DFT results

H as an interstitial at the interface of Au(001) on GaAs(001), 1.56×10¹⁴ per cm²; DFT (r2SCAN) (remark: a lone dopant may differ; an idealized interface; this method failed its lab check on Si and Ge); E(solute at interface) − E(solute in bulk GaAs) -1.46 eV; impurity energy at the interface relative to the Au interior -0.52 eV; partition energy ΔE (in Au − in GaAs) -0.95 eV; electron Schottky barrier height shift, doped minus undoped -0.07 eV
Cd (0001)/Ga (100) interface; r2SCAN+rVV10; work of separation 1.04 J m⁻²; shortest interfacial contact distance 2.81 Å; contact potential -0.54 eV
amorphous-SiO2/mostly crystalline HfO2 interface with an oxide layer of V and Y in a 75:25 ratio; DFT (r2SCAN) (remark: a learned potential made the glass); change in threshold voltage -0.318 V; additional thickness 3.408 Å; energy per cation with respect to the bulk crystalline oxide -0.240 eV
BaNbO3 (100)/CsN3 (110) interface; r2SCAN+rVV10 (remark: this method failed a lab check: work of separation); work of separation 0.51 J m⁻²
Mo2N (100)/Li3P (10-10); r2SCAN+rVV10 with HSE06 band edges (remark: this method failed a lab check: a barrier's change between two metals on one substrate); Ec − EF at the interface -0.27 eV; EF − Ev at the interface 1.56 eV
Au(111) on LiNbO3(11−20) (lithium niobate structure); r2SCAN+rVV10 (remark: this method failed a lab check: a work of adhesion's change between two substrates); work of separation 0.59 J m⁻²; work of adhesion (limited to the metal's work of cohesion) 0.59 J m⁻²; wetting angle θ 121 degrees
rhombohedral Al2O3 (0001)/Fe (111) interface; r2SCAN+rVV10 (remark: this method missed its lab check); total (electronic + ionic) out-of-plane dielectric constant of the film 11.3
BiO2 (100)/WSe2 (0001) interface; r2SCAN+rVV10; work of separation 0.26 J m⁻²; shortest interfacial contact distance 3.42 Å; interfacial dipole shift 0.04 eV